Computed values

Q: What does optB86b-vdW give for O_N (next to 3 Ge) in Ge₃Si₃N₈ [No. 174] (on 1 of 16 sublattice sites) (remark: doubtful: it includes the strain energy of another functional's geometry)?
A: The substitution energy is -0.24 eV.

Task: estimate the DFT (PBEsol) result for a FeSi-type CoSi(001) slab (8.9-Å-thick slab).
Answer: work function 4.48 eV
Measurements on CoSi (P213) find a work function of 4.87 eV (polycrystal).

Task: estimate the MACE-MPA-0 (machine-learned potential) result for TiWSi4 [F222].
Answer: formation energy -0.45 eV/atom

Q: What does DFT (PBEsol) give for a NbTiCN(11-20) slab [No. 160] (6.1-Å-thick slab)?
A: The surface energy is 3.18 J/m2.

Task: estimate the DFT (r2SCAN) result for neutral Siᵢ in NbScSi₂ [No. 26] (vs. pure elements, 32 atoms/cell) (remark: doubtful: it includes the strain energy of another functional's geometry).
Answer: formation energy 3.87 eV

Task: estimate the DFT (PBEsol) result for P_S (next to 1 Nb and 2 W) in a sheet of WNbS₄ (6.25% P-doped).
Answer: density of states within about 0.4 eV of the Fermi level 0.497 states/eV per atom

Task: estimate the PBEsol+D3(BJ) result for ZnMg₃SiGeO₈ [No. 156].
Answer: mean electron effective mass 0.36 m_e

Task: estimate the DFT (PBEsol) result for MnCdTe₂ [No. 8].
Answer: largest spin moment on one atom 4.101 μB

Q: What does DFT (r2SCAN) give for neutral V_O (4-fold site) in ZrO₂ [No. 29] (simulation box of 24 atoms)?
A: The calculated widest gap near the Fermi level is 2.513 eV and the calculated gap between filled and empty levels is 1.370 eV.
Measurements on undoped ZrO2 (phase not stated) find a band gap of 5.8 eV (indirect).

Task: estimate the PBE0@PBE result for a (110) film of AlAs (about 12 Å thick, with Sb for the outermost As).
Answer: calculated smallest direct gap 2.204 eV

Task: estimate the PBE0@PBE result for a SnSi₂Ge₃(010) slab [No. 44] (H-terminated 12.1 Å slab).
Answer: ionization energy 4.84 eV

Task: estimate the HSE06@PBE result for a 2D sheet of MoSeS.
Answer: calculated band gap 2.03 eV

Task: estimate the DFT (LDA) result for Ga substituting for Pb in PbSiGe2 [P-4m2] (25% Ga).
Answer: density of states within about 0.4 eV of the Fermi level 0.184 states/eV per atom

Task: estimate the DFT (PBEsol) result for SnGe₂Si₃N₈ [No. 6].
Answer: energy of mixing from Sn3Si3N8 and Ge3Si3N8 in the Pm structure 32.53 meV/atom

Q: What does DFT (PBE) give for Pb_In (next to 3 As and 1 P) in In₂PAs [No. 160] (in-plane biaxial strain of +3%, (0001) orientation (pseudocubic {111}), 1-in-14 substitution)?
A: The lattice constant a is 4.412 Å, the lattice constant c is 20.84 Å, the mean distance from the doped site to its 4 nearest neighbours is 2.773 Å and the change in volume per atom is 0.590 %.

Q: What does PBE0@PBE give for a slab model of the (0001) surface of Ge₃N₄ (~8 Å thick, outermost N replaced by As)?
A: The electron affinity is 3.99 eV.